DFT results

## rhombohedral HfSc2NaO2N2 in R-3m, rhombohedral
r²SCAN+rVV10, for the best-conducting or the mean polarisation results
photon energy at which transitions between bands give an ε2 of 1 for the best-conducting or the mean polarisation: 1.51 eV

## FePt$_2$SbO$_8$ in #44, (100) facet
r²SCAN+U results
ionization potential: 7.2 eV

## AlAsTe$_3$ in #160
HSEsol results
volume: 27 Å³ per atom

## Li$_2$MgTiO$_4$ in #31
r²SCAN, for one domain at 0 K results
size of the longitudinal piezoelectric coefficient d along c: 30.2 pC/N

## ordered Ga$_{0.5}$Al$_{0.5}$N in #156
HSE06 results
net magnetic moment: 0.0 μB per atom

## Pb2In2S5 in C2/m
HSE06 results
theoretical least direct gap: 1.87 eV

## Sc2S3 in Fddd
perturbation theory (r²SCAN) results
electronic permittivity, as AMSET was given it: 7.1

## MgAl$_4$HfN$_6$ in #8
r²SCAN results
bulk modulus: 181 GPa

## TlAgZn$_2$As$_2$Se$_4$S$_2$ in #23
r²SCAN results
density: 5.38 g/cm³
energy above competing phases: 40 meV/atom
cohesive energy: 2.91 eV/atom

## YAuGa$_6$ in #123
r²SCAN results
shear modulus: 16 GPa
Young's modulus: 46 GPa

## palladium bromide in #58, temperature: 300
r²SCAN+rVV10 results
lattice thermal conductivity along c at 300 K by the Boltzmann equation in r2SCAN: 4.26 W/(m K)

## Si$_3$As$_2$O$_9$ in #190
r²SCAN results
volume: 16 Å³ per atom

## SrFe$_2$O$_4$ in #36
HSE06 results
theoretical least direct gap: 4.62 eV
theoretical band gap with spin-orbit coupling: 4.59 eV

## NF$_3$·HF in #2
HSE06 results
theoretical least direct gap: 8.87 eV

## MnNiSn in F-43m, (311) surface
r²SCAN results
surface energy: 1.4 J/m²

## Rh$_3$PdIn$_4$ in #229
r²SCAN+rVV10 results
remark: the magnetic order is undecided
net magnetic moment: 0.0 μB per atom

## PbSi2Se2 in P-3m1
HSE06 results
theoretical least direct gap: 1.19 eV

## Ba$_2$Sn in #225, temperature: 300
r²SCAN results
lattice thermal conductivity along c at 300 K by the Boltzmann equation in r2SCAN: 2.28 W/(m K)

## K3Na3Sc2In4O12 in C2/m
HSEsol results
volume: 13 Å³ per atom

## CrNiAl2 in P4/mmm
r²SCAN results
share of the positive part of the expansion at 300 K that modes with a negative Grüneisen parameter cancel, by r2SCAN: 0.00 %
mean linear thermal expansion at 300 K in the full quasi-harmonic approximation by r2SCAN: 12.9 10⁻⁶/K

## LiThSb2 in Pbcm
optB86b-vdW results
theoretical band gap: 0.0 eV

## ordered NaGa$_{0.5}$Al$_{0.5}$Sn$_2$ in #4, (001) facet
r²SCAN results
surface energy: 0.7 J/m²

## hafnium indium carbide in #166, spin-orbit: if heavy
the bands' velocities (r²SCAN, with PBEsol's spin-orbit correction) results
plasma energy in r2SCAN: 4.16 eV

## Sr$_2$Ir$_2$O$_7$ in #227
r²SCAN results
net magnetic moment: 0.1 μB per atom